DFT results

With PBEsol on HSE06 geometries, we obtain for Co substituting for Ge in rutile germanium dioxide in No. 136 (charge -2, spin 3/2, about D2h symmetry, nucleus: Ge with 6 O at 1.81 to 1.93 Å, 3.43 Å from the atom with the most spin, mean of 4 alike) a ⁷³Ge quadrupolar coupling constant of 30.6 MHz and a net spin within the atom's Voronoi cell of 0.003 electrons.